Relaxed structures from a DFT study of Ge on As's site at the Ga core of the perfect 60° dislocation in GaAs (F-43m)

They can include metastable forms and reference structures, such as a clean host or a free molecule. Learned potentials proposed many of the starting structures, and made any amorphous part.

The defect in the dipole's cell (As287Ga288Ge, charge -1), relaxed in r2SCAN:
576
Lattice="18.9511 -19.7375 -0.8986 22.6495 19.7375 0.508 0 0 16.0337" pbc="T T T"
As 24.822 -0.434 -0.235
As 23.017 -3.709 0.01
Ga 18.338 -2.88 -0.003
Ga 25.323 -2.871 0.009
Ga 23.181 -6.172 0.14
As 16.102 -3.754 0.086
As 20.643 -16.86 0.212
Ga 23.021 -16.026 0.208
As 23.188 -13.558 0.237
As 25.608 -10.274 0.23
Ga 20.926 -9.453 0.223
As 20.874 -6.993 0.163
As 27.962 -6.918 0.203
Ga 16.269 -6.194 0.224
As 30.348 -3.43 0.176
Ga 16.118 -16.04 0.27
As 16.274 -13.584 0.329
Ga 25.552 -12.765 0.251
Ga 18.576 -12.743 0.268
As 18.623 -10.286 0.268
Ga 27.955 -9.436 0.268
Ga 30.306 -5.983 0.265
Ga 14.07 -9.479 0.389
As 14.013 -7.057 0.392
Ga 11.646 -3.019 0.417
As 11.14 -0.644 0.381
As 11.786 -10.285 0.515
Ga 32.909 -2.738 0.482
Ga 9.475 -6.367 0.623
As 7.162 -7.046 0.727
As 9.471 -3.984 0.746
As 40.429 -0.435 0.667
Ga 35.938 0.432 0.688
As 33.54 -0.323 0.765
As 36.46 2.865 0.839
Ga 5.168 -2.854 0.877
Ga 32.136 3.99 1.017
Ga 34.445 7.046 0.964
As 5.707 -0.437 1.075
Ga 8.13 0.332 1.067
Ga 1.195 0.441 1.051
As 8.821 2.744 1.138
As 32.128 6.377 1.07
As 29.893 3.145 1.156
As 11.315 6.002 1.249
Ga 27.564 7.077 1.241
Ga 29.814 10.283 1.165
Ga 11.357 3.452 1.263
Ga 13.652 6.925 1.325
As 13.658 9.445 1.274
As 27.522 9.498 1.259
Ga 25.33 13.593 1.341
Ga 25.454 3.739 1.405
As 18.406 6.151 1.407
As 25.316 6.186 1.352
Ga 20.713 6.982 1.402
As 20.67 9.443 1.377
Ga 16.006 10.267 1.353
Ga 22.974 10.282 1.352
As 16.069 12.749 1.36
As 23.028 12.738 1.382
Ga 18.425 13.558 1.4
As 25.502 16.044 1.421
As 14.447 -0.544 1.541
As 16.253 2.835 1.46
As 23.215 2.86 1.501
Ga 18.557 3.685 1.489
As 18.624 16.022 1.459
Ga 20.995 16.865 1.47
As 21.367 -0.441 1.747
Ga 16.676 0.386 1.666
Ga 23.625 0.42 1.728
As 28.282 -0.354 1.753
As 19.522 -3.716 2.024
Ga 21.798 -2.882 1.984
Ga 30.293 0.906 1.969
As 26.609 -3.654 2.058
Ga 14.934 -2.929 2.072
Ga 28.958 -2.766 2.105
Ga 19.533 -16.024 2.225
Ga 22.037 -12.734 2.242
As 22.093 -10.268 2.229
Ga 24.424 -9.452 2.224
As 17.422 -7.014 2.229
As 24.391 -6.976 2.16
Ga 19.699 -6.171 2.159
Ga 26.72 -6.133 2.182
As 17.199 -16.883 2.262
As 19.708 -13.565 2.265
Ga 15.179 -12.732 2.348
As 29.119 -10.316 2.292
Ga 17.483 -9.461 2.278
As 31.479 -6.884 2.304
As 15.199 -10.296 2.378
Ga 12.871 -6.264 2.414
As 12.752 -3.851 2.401
Ga 10.639 -9.518 2.542
Ga 33.86 -6.122 2.456
As 34.021 -3.639 2.508
As 10.614 -7.12 2.601
Ga 36.457 -2.863 2.572
As 36.979 -0.432 2.695
Ga 39.356 0.418 2.684
Ga 6.073 -6.203 2.755
Ga 8.461 -3.092 2.793
Ga 32.573 0.724 2.77
As 6.159 -3.772 2.856
Ga 35.458 3.784 2.862
As 35.537 6.209 2.947
As 2.272 -0.413 3.049
As 33.166 3.085 2.983
As 9.048 -0.724 3.093
Ga 4.648 0.438 3.078
As 5.203 2.865 3.108
Ga 7.651 3.621 3.137
Ga 30.993 7.126 3.097
Ga 28.759 3.916 3.179
As 7.76 6.113 3.161
As 28.714 6.323 3.235
Ga 10.139 6.892 3.232
As 30.963 9.527 3.151
As 12.668 2.705 3.306
As 24.113 9.456 3.348
Ga 12.49 10.323 3.256
Ga 26.393 10.312 3.277
As 26.425 12.747 3.328
Ga 13.149 0.235 3.423
As 26.599 2.916 3.421
Ga 14.989 3.636 3.421
As 14.879 6.122 3.353
As 21.884 6.159 3.411
Ga 17.209 6.963 3.399
Ga 24.163 7.006 3.36
As 17.183 9.438 3.365
Ga 19.511 10.263 3.382
As 19.574 12.727 3.4
Ga 21.902 13.565 3.397
Ga 24.432 16.891 3.442
As 19.768 2.857 3.518
Ga 22.042 3.703 3.489
As 22.099 16.022 3.462
As 17.9 -0.446 3.718
Ga 20.161 0.41 3.709
Ga 27.061 0.5 3.711
As 24.835 -0.429 3.773
As 23.02 -3.707 4.018
Ga 18.338 -2.88 4.006
Ga 25.327 -2.867 4.018
Ga 23.183 -6.17 4.148
As 16.102 -3.754 4.094
As 20.644 -16.859 4.221
Ga 23.023 -16.025 4.217
As 23.189 -13.558 4.245
As 25.608 -10.274 4.238
Ga 20.927 -9.453 4.231
As 20.876 -6.991 4.171
As 27.961 -6.918 4.212
Ga 16.269 -6.195 4.233
As 30.34 -3.432 4.19
Ga 16.118 -16.04 4.28
As 16.273 -13.583 4.339
Ga 25.553 -12.765 4.26
Ga 18.577 -12.743 4.276
As 18.623 -10.286 4.277
Ga 27.955 -9.437 4.277
Ga 30.305 -5.987 4.277
Ga 14.069 -9.481 4.397
As 14.013 -7.058 4.4
Ga 11.647 -3.018 4.426
As 11.141 -0.643 4.389
As 11.785 -10.288 4.523
Ga 32.883 -2.735 4.503
Ga 9.475 -6.366 4.632
As 7.161 -7.041 4.736
As 40.431 -0.437 4.678
As 33.489 -0.31 4.743
Ga 35.907 0.443 4.705
As 9.472 -3.983 4.755
Ga 5.169 -2.855 4.887
As 36.455 2.869 4.85
Ga 32.14 3.97 5.019
Ga 34.443 7.042 4.973
As 5.708 -0.438 5.084
Ga 8.131 0.332 5.075
Ga 1.198 0.441 5.06
As 8.822 2.744 5.147
As 32.129 6.361 5.073
As 29.901 3.12 5.16
Ga 27.556 7.09 5.25
Ga 29.812 10.29 5.176
Ga 11.357 3.451 5.272
As 11.315 6.003 5.257
Ga 13.652 6.925 5.334
As 13.658 9.446 5.282
As 27.519 9.508 5.268
Ga 25.446 3.741 5.42
As 18.408 6.149 5.416
As 25.313 6.188 5.361
Ga 20.714 6.981 5.412
As 20.672 9.442 5.386
Ga 16.005 10.27 5.358
Ga 22.976 10.28 5.361
As 23.029 12.737 5.391
As 16.067 12.757 5.365
Ga 18.427 13.556 5.408
Ga 25.332 13.59 5.352
As 25.503 16.042 5.431
As 14.448 -0.544 5.55
As 16.254 2.834 5.469
As 23.21 2.86 5.51
Ga 18.558 3.684 5.499
As 18.625 16.02 5.47
Ga 20.998 16.863 5.477
Ga 16.677 0.386 5.675
Ga 23.624 0.42 5.733
As 21.366 -0.441 5.753
As 28.279 -0.356 5.773
As 19.521 -3.717 6.032
Ga 21.798 -2.882 5.992
As 26.609 -3.654 6.068
Ga 14.935 -2.929 6.08
Ga 28.958 -2.769 6.128
Ga 30.271 0.912 6.084
Ga 19.531 -16.025 6.234
As 22.093 -10.268 6.238
Ga 24.423 -9.452 6.232
As 17.422 -7.014 6.237
As 24.391 -6.976 6.168
Ga 19.699 -6.171 6.167
Ga 26.719 -6.134 6.193
As 17.196 -16.884 6.272
As 19.707 -13.565 6.273
Ga 22.037 -12.735 6.25
As 29.119 -10.317 6.301
Ga 17.482 -9.461 6.286
As 31.478 -6.885 6.314
Ga 15.178 -12.732 6.358
As 15.199 -10.296 6.386
Ga 12.871 -6.264 6.423
As 12.752 -3.851 6.409
Ga 33.859 -6.12 6.463
As 34.018 -3.637 6.515
Ga 10.639 -9.519 6.551
As 10.614 -7.12 6.609
Ga 36.454 -2.861 6.58
As 36.966 -0.43 6.699
Ga 39.348 0.417 6.688
Ga 6.074 -6.203 6.767
Ga 8.461 -3.092 6.802
Ga 32.577 0.728 6.799
As 6.159 -3.772 6.866
Ga 35.459 3.785 6.88
As 33.166 3.09 6.995
As 35.537 6.21 6.957
As 9.049 -0.724 7.102
As 2.271 -0.414 7.058
Ga 4.647 0.438 7.087
As 5.203 2.865 7.117
Ga 7.651 3.621 7.146
Ga 30.993 7.125 7.097
Ga 28.755 3.924 7.173
As 7.759 6.113 7.17
As 28.711 6.329 7.233
Ga 10.139 6.892 7.241
As 30.963 9.526 7.155
As 12.668 2.705 7.314
Ga 12.489 10.323 7.265
Ga 26.394 10.309 7.292
As 26.425 12.745 7.34
Ga 13.149 0.234 7.432
As 26.599 2.913 7.427
Ga 14.989 3.636 7.43
As 14.879 6.122 7.362
As 21.885 6.158 7.422
Ga 17.209 6.964 7.406
Ga 24.164 7.006 7.371
As 17.182 9.44 7.37
As 24.114 9.456 7.359
Ga 19.51 10.263 7.39
As 19.573 12.728 7.41
Ga 21.901 13.564 7.405
As 19.768 2.856 7.529
Ga 22.043 3.702 7.501
As 22.098 16.022 7.473
Ga 24.431 16.891 7.451
As 17.902 -0.446 7.727
Ga 20.163 0.41 7.719
Ga 27.046 0.492 7.727
As 24.822 -0.433 7.781
As 23.017 -3.708 8.026
Ga 18.338 -2.88 8.014
Ga 25.324 -2.87 8.028
As 16.102 -3.754 8.102
As 20.641 -16.86 8.23
Ga 23.02 -16.026 8.225
As 25.607 -10.274 8.247
Ga 20.926 -9.454 8.24
As 20.874 -6.992 8.179
As 27.96 -6.919 8.221
Ga 16.269 -6.195 8.241
Ga 23.181 -6.172 8.156
As 30.345 -3.431 8.203
Ga 16.114 -16.042 8.292
As 16.273 -13.585 8.348
As 23.187 -13.559 8.254
Ga 25.552 -12.765 8.268
Ga 18.575 -12.744 8.285
As 18.622 -10.287 8.285
Ga 27.954 -9.437 8.286
Ga 30.304 -5.985 8.288
Ga 14.069 -9.48 8.406
As 14.013 -7.058 8.409
Ga 11.647 -3.019 8.434
As 11.141 -0.644 8.398
As 11.785 -10.288 8.531
Ga 32.9 -2.732 8.523
Ga 9.475 -6.368 8.641
As 7.162 -7.047 8.745
As 40.422 -0.435 8.686
Ga 35.91 0.432 8.725
As 9.472 -3.985 8.764
As 33.5 -0.311 8.754
Ga 5.168 -2.854 8.896
As 36.455 2.863 8.863
Ga 32.13 3.984 9.028
Ga 34.442 7.042 8.984
As 5.707 -0.438 9.092
Ga 8.131 0.332 9.084
Ga 1.191 0.441 9.067
As 32.125 6.372 9.077
As 8.821 2.744 9.155
As 29.887 3.139 9.154
Ga 29.814 10.282 9.186
Ga 11.357 3.451 9.28
As 11.315 6.002 9.265
Ga 13.652 6.925 9.342
Ga 27.565 7.075 9.265
As 13.658 9.445 9.291
As 27.523 9.497 9.28
Ga 25.453 3.74 9.43
As 18.407 6.15 9.424
As 25.316 6.187 9.371
Ga 20.713 6.982 9.421
As 20.67 9.443 9.395
Ga 16.004 10.271 9.364
Ga 22.974 10.281 9.37
As 23.028 12.738 9.4
As 16.065 12.756 9.371
Ga 18.424 13.56 9.415
Ga 25.33 13.592 9.36
As 25.503 16.043 9.44
As 16.254 2.835 9.478
As 23.215 2.86 9.52
Ga 18.557 3.685 9.507
As 18.618 16.023 9.481
Ga 20.991 16.865 9.485
As 14.448 -0.544 9.558
Ga 16.677 0.386 9.683
Ga 23.627 0.419 9.748
As 21.368 -0.441 9.765
As 28.277 -0.358 9.773
As 19.522 -3.717 10.04
Ga 21.798 -2.882 10.001
Ga 30.285 0.91 10.005
As 26.605 -3.656 10.075
Ga 14.934 -2.929 10.089
Ga 28.954 -2.774 10.138
Ga 19.525 -16.027 10.242
As 22.091 -10.27 10.246
Ga 24.422 -9.454 10.241
As 17.422 -7.014 10.245
As 24.389 -6.978 10.176
Ga 19.699 -6.172 10.176
Ga 26.716 -6.136 10.201
As 17.192 -16.888 10.282
As 19.706 -13.567 10.282
Ga 22.035 -12.736 10.259
As 29.119 -10.318 10.309
Ga 17.482 -9.461 10.295
As 31.478 -6.887 10.323
Ga 15.176 -12.733 10.367
As 15.199 -10.297 10.394
Ga 12.871 -6.265 10.431
As 12.752 -3.852 10.418
Ga 33.858 -6.114 10.468
As 34.007 -3.642 10.541
Ga 10.639 -9.521 10.559
As 10.614 -7.122 10.617
Ga 36.439 -2.852 10.59
As 36.956 -0.423 10.73
Ga 39.331 0.413 10.698
Ga 6.074 -6.204 10.774
Ga 8.461 -3.092 10.81
Ga 32.542 0.71 10.813
As 6.159 -3.773 10.874
Ga 35.449 3.778 10.893
As 33.158 3.08 10.983
As 35.537 6.206 10.965
As 9.048 -0.725 11.111
As 2.268 -0.413 11.064
Ga 4.645 0.438 11.094
As 5.202 2.865 11.125
Ga 30.997 7.116 11.113
Ga 7.65 3.621 11.154
Ga 28.774 3.896 11.203
As 7.759 6.112 11.178
Ga 10.138 6.892 11.249
As 30.964 9.519 11.167
As 12.668 2.705 11.323
As 28.72 6.308 11.252
Ga 12.488 10.325 11.273
Ga 26.394 10.309 11.298
As 26.425 12.745 11.347
Ga 13.148 0.234 11.44
As 26.603 2.913 11.44
Ga 14.989 3.637 11.438
As 14.879 6.123 11.37
As 21.884 6.159 11.429
Ga 17.208 6.966 11.414
Ga 24.164 7.006 11.379
As 17.18 9.442 11.379
As 24.114 9.456 11.367
Ga 19.509 10.265 11.398
As 19.571 12.73 11.417
Ga 21.899 13.566 11.413
As 19.769 2.857 11.536
Ga 22.044 3.702 11.509
As 22.096 16.024 11.479
Ga 24.429 16.891 11.459
As 17.9 -0.446 11.735
Ga 20.161 0.41 11.727
Ga 27.065 0.495 11.735
As 24.836 -0.43 11.793
As 23.018 -3.708 12.035
Ga 18.338 -2.88 12.023
Ga 25.325 -2.869 12.036
As 16.102 -3.755 12.111
As 20.641 -16.861 12.237
Ga 23.019 -16.027 12.233
Ga 20.926 -9.454 12.248
As 20.875 -6.992 12.188
As 27.955 -6.927 12.229
Ga 16.268 -6.195 12.249
Ga 23.182 -6.172 12.165
As 30.337 -3.451 12.204
Ga 16.101 -16.044 12.298
As 23.186 -13.56 12.262
Ga 25.55 -12.768 12.276
Ga 18.574 -12.744 12.293
As 18.622 -10.287 12.294
As 25.604 -10.278 12.255
Ga 27.95 -9.441 12.294
Ga 30.293 -5.986 12.292
As 16.272 -13.586 12.356
Ga 14.068 -9.482 12.414
As 14.012 -7.059 12.417
Ga 11.647 -3.019 12.443
As 11.141 -0.644 12.406
As 11.784 -10.291 12.54
Ga 32.878 -2.667 12.529
Ga 9.475 -6.367 12.649
As 40.425 -0.435 12.69
Ga 35.799 0.423 12.734
As 7.162 -7.046 12.753
As 9.472 -3.984 12.772
Ge 33.418 -0.293 12.784
Ga 5.168 -2.855 12.903
As 36.452 2.844 12.87
Ga 32.143 3.953 13.031
Ga 34.441 7.038 12.99
As 5.706 -0.438 13.1
Ga 8.13 0.332 13.092
Ga 1.191 0.44 13.074
As 32.13 6.348 13.091
As 8.821 2.744 13.163
As 29.915 3.076 13.178
Ga 29.814 10.284 13.192
Ga 11.357 3.452 13.288
As 11.315 6.003 13.274
Ga 27.564 7.079 13.268
As 13.658 9.447 13.299
As 27.522 9.499 13.285
Ga 25.453 3.738 13.439
As 18.407 6.151 13.432
As 25.316 6.186 13.379
Ga 13.651 6.927 13.35
Ga 20.713 6.982 13.429
As 20.67 9.444 13.402
Ga 16.004 10.275 13.374
Ga 22.974 10.282 13.378
As 23.027 12.739 13.408
As 16.064 12.759 13.38
Ga 18.422 13.562 13.424
Ga 25.33 13.591 13.368
As 25.502 16.043 13.447
As 16.254 2.835 13.486
As 23.214 2.86 13.528
Ga 18.557 3.686 13.515
As 18.618 16.024 13.485
Ga 20.99 16.865 13.493
As 14.448 -0.544 13.567
Ga 16.677 0.386 13.692
As 21.366 -0.441 13.771
As 28.296 -0.358 13.785
Ga 23.624 0.419 13.75
As 19.521 -3.717 14.049
Ga 21.797 -2.882 14.009
As 26.605 -3.657 14.085
Ga 14.935 -2.929 14.097
Ga 28.953 -2.775 14.128
Ga 19.528 -16.026 14.25
Ga 24.422 -9.454 14.249
As 24.389 -6.978 14.185
Ga 19.699 -6.171 14.184
Ga 26.716 -6.136 14.208
Ga 30.286 0.9 14.223
As 17.196 -16.886 14.285
As 19.707 -13.566 14.29
Ga 22.035 -12.736 14.267
As 22.092 -10.27 14.255
As 29.119 -10.318 14.317
Ga 17.483 -9.461 14.303
As 17.422 -7.014 14.254
As 31.479 -6.885 14.327
Ga 15.178 -12.732 14.373
As 15.199 -10.296 14.403
Ga 12.871 -6.265 14.439
As 12.752 -3.852 14.426
Ga 33.863 -6.122 14.488
As 34.022 -3.652 14.518
Ga 10.639 -9.52 14.567
As 10.614 -7.121 14.626
Ga 36.448 -2.855 14.598
As 36.976 -0.424 14.696
Ga 39.344 0.414 14.705
Ga 6.073 -6.204 14.781
Ga 8.461 -3.092 14.819
Ga 32.609 0.731 14.848
As 6.158 -3.773 14.882
Ga 35.457 3.783 14.886
As 33.163 3.098 15.028
As 35.538 6.209 14.974
As 9.048 -0.724 15.119
As 2.268 -0.413 15.073
Ga 4.645 0.438 15.102
As 5.202 2.865 15.133
Ga 30.996 7.116 15.114
Ga 7.65 3.621 15.162
Ga 28.774 3.906 15.179
As 7.759 6.112 15.186
As 30.964 9.519 15.173
As 12.668 2.705 15.331
As 28.717 6.314 15.253
Ga 10.138 6.892 15.257
Ga 12.488 10.326 15.282
Ga 26.394 10.309 15.305
Ga 13.148 0.235 15.448
As 26.609 2.909 15.444
Ga 14.989 3.637 15.446
As 14.879 6.123 15.378
As 21.885 6.159 15.437
Ga 17.208 6.966 15.422
Ga 24.164 7.006 15.386
As 17.18 9.442 15.387
As 24.113 9.456 15.374
Ga 19.509 10.265 15.407
As 19.571 12.73 15.425
As 26.425 12.745 15.355
Ga 21.899 13.567 15.422
As 19.768 2.857 15.544
Ga 22.043 3.702 15.516
As 22.095 16.024 15.487
Ga 24.429 16.892 15.467
As 17.901 -0.445 15.744
Ga 20.163 0.41 15.735
Ga 27.048 0.483 15.726
